Computed values

A (110) film of Sc2PtPd (about 9 Å thick, with Ru for the outermost Pd) was studied in mBEEF, where its work function equals 4.0 eV.